Formula & Space group & System & Functional & Result \\
\hline
monoclinic zirconium dioxide & P2$_1$/c, no. 14 & Cr atom occupying a Zr lattice site, charge +1, spin 1/2, about C1 symmetry, nucleus: O with 1 Cr at 2.04 Å and 3 Zr at 2.19 to 2.34 Å, 2.04 Å from the atom with the most spin & DD-PBE0 on HSE06 geometries & ¹⁷O A$_{iso}$ 0.84 MHz; A$_{dip}$(¹⁷O) (A∥ = A$_{iso}$ + 2A_dip) 3.89 MHz; e²qQ/h for ¹⁷O -2.94 MHz; Voronoi spin population of the atom -0.001 electrons \\
α-aluminum oxide & - & Ge–N complex (Ge$_{Al}$–N$_{O}$), charge +1, spin 1/2, about C1 symmetry, nucleus: O with 4 Al at 1.86 to 2.05 Å, 2.7 Å from the atom with the most spin, mean of 2 alike & HSE06 hybrid DFT & ¹⁷O A$_{iso}$ -12.9 MHz; A$_{dip}$(¹⁷O) (A∥ = A$_{iso}$ + 2A_dip) -7.52 MHz; e²qQ/h for ¹⁷O 2.39 MHz; η$_{EFG}$ 0.56; Voronoi spin population of the atom 0.042 electrons; spin-up minus spin-down s occupation in the atom's PAW sphere 0.002 electrons \\
monoclinic HfO2 & P21/c & F on O's site next to Ti on Hf's site, charge 0, spin 1/2, on the O site with 3 Hf at a mean 2.08 Å, about C1 symmetry, nucleus: O with 1 Ti at 2.12 Å and 3 Hf at 2.12 to 2.22 Å, 2.12 Å from the atom with the most spin & PBEsol on HSE06 geometries & ¹⁷O A$_{iso}$ 3.02 MHz; A$_{dip}$(¹⁷O) (A∥ = A$_{iso}$ + 2A_dip) -1.49 MHz; e²qQ/h for ¹⁷O -0.98 MHz; Voronoi spin population of the atom 0.011 electrons \\
HfZrO4 & Pc & Rh on Hf's site, polar orthorhombic phase, Hf and Zr in alternate (001) planes, charge 0, spin 1/2, about C1 symmetry, nucleus: O with 1 Rh at 2.07 Å, 2 Zr at 2.13 to 2.25 Å and 1 Hf at 2.35 Å, 2.07 Å from the atom with the most spin & DD-PBE0 on HSE06 geometries & ¹⁷O A$_{iso}$ -25.4 MHz; A$_{dip}$(¹⁷O) (A∥ = A$_{iso}$ + 2A_dip) -16.2 MHz; e²qQ/h for ¹⁷O -4.56 MHz; Voronoi spin population of the atom 0.095 electrons \\